Task: estimate the B3LYP-D4/C-PCM with no outer waters result for [In(C₆H₅O)(H₂O)₅]²⁺ in aqueous solution (octahedral, singlet, ligand bound by 1 phenolic O; ligand, in any protonation state: phenolate).
Answer: O–H distance for the bond involving the most positive hydrogen atom 0.974 Å, E_ZPE 571.7 kJ mol⁻¹ and coordination number of In 6